Calculated properties

r2SCAN gives Ru2TaIn in Fm-3m a net magnetic moment μ of 0.00 μB/atom. r²SCAN+rVV10 gives In7AlSb8 in F-43m a net magnetic moment μ of 0.00 μB/atom. r2SCAN gives AcMo6S8 in R-3 a net magnetic moment μ of 0.00 μB/atom. r2SCAN gives Mn4Sc3HfTi8O24 in R3 (remark: the magnetic order is undecided) a net magnetic moment μ of 0.38 μB/atom. r2SCAN gives Co5Pt4 in I4/mmm a net magnetic moment μ of 1.28 μB/atom. r2SCAN gives delafossite CuInO2 a net magnetic moment μ of 0.00 μB/atom. PBEsol gives Pt3Ga2Te2 in R-3m a net magnetic moment μ of 0.00 μB/atom. r²SCAN+rVV10 gives Ag2HgSiTe4 in P-42m a net magnetic moment μ of 0.00 μB/atom. BEEF-vdW gives Zn2PtO4 in Cm a net magnetic moment μ of 0.00 μB/atom. PBEsol gives CsLuY2Zr2N6 in P-3m1 a net magnetic moment μ of 0.00 μB/atom. r²SCAN+U gives Bi14Mg3Ni5As2O48 in Cmmm (remark: the magnetic order is undecided) a net magnetic moment μ of 0.03 μB/atom. r2SCAN gives MnFe2NiAl4 in R-3m a net magnetic moment μ of 0.00 μB/atom.